DFT results

transition-state theory with Eckart tunneling on PW6B95-D3(BJ)//ωB97X-D3(BJ) predicts that the gas-phase oxidative addition RhCp + CH3OH → RhH(CH3O)Cp (remark: the same calculation in ωB97M-V missed its lab check on rates; needs a change of spin, so may be far slower; may be far slower at low pressure) has a log10 k_HPL (singlet pathway, T = 100 °C, k in cm³/molecule/s) of -16.3, a log10 k_HPL (singlet pathway, T = 200 °C, k in cm³/molecule/s) of -16.0, a log10 k_HPL (singlet pathway, T = 300 °C, k in cm³/molecule/s) of -15.8 and a log10 k_HPL (singlet pathway, T = 400 °C, k in cm³/molecule/s) of -15.6.

transition-state theory with Eckart tunneling on PBE0-D3(BJ)//ωB97X-D3(BJ) gives the gas-phase reaction CoCp(CO) + Si(CH3)(OSiH3)3 → Co(Si(OSiH3)3)(CH3)Cp(CO) (second reactant: a molecular model of a methyl; surface modeled: a low-k organosilicate) (remark: not checked against measurements; another of the model's groups binds in the highest saddle, which may lie too low; needs a change of spin, so may be far slower; a path in another spin may be far faster) a log10 k_HPL (singlet pathway, T = 100 °C, k in cm³/molecule/s) of -27.2, a log10 k_HPL (singlet pathway, T = 200 °C, k in cm³/molecule/s) of -25.2, a log10 k_HPL (singlet pathway, T = 300 °C, k in cm³/molecule/s) of -23.9 and a log10 k_HPL (singlet pathway, T = 400 °C, k in cm³/molecule/s) of -22.9.

transition-state theory with Eckart tunneling on PBE0-D3(BJ)//ωB97X-D3(BJ) predicts that the gas-phase abstraction Pt(CH3)2(cod) + CH3 → Pt(CH2)(CH3)(cod) + CH4 (cod: 1,5-cyclooctadiene) (remark: not checked against measurements) has a log10 k_HPL at 100 °C (k in cm³/molecule/s) of -16.4, a log10 k_HPL at 200 °C (k in cm³/molecule/s) of -15.8, a log10 k_HPL at 300 °C (k in cm³/molecule/s) of -15.4 and a log10 k_HPL at 400 °C (k in cm³/molecule/s) of -15.0.

transition-state theory with Eckart tunneling on PW6B95-D3(BJ)//ωB97X-D3(BJ) gives the gas-phase reaction Hf(CH3)2Cp2 + SiH(OSiH3)3 → HfH(CH3)2Cp + Si(OSiH3)3(cyclo[CHCHCHCHCH]) (second reactant: a molecular model of a hydride; surface modeled: silica) (remark: not checked against measurements; another of the model's groups binds in the highest saddle, which may lie too low) a log10 k_HPL at 100 °C (k in cm³/molecule/s) of -38.9, a log10 k_HPL at 200 °C (k in cm³/molecule/s) of -34.3, a log10 k_HPL at 300 °C (k in cm³/molecule/s) of -31.2 and a log10 k_HPL at 400 °C (k in cm³/molecule/s) of -29.1.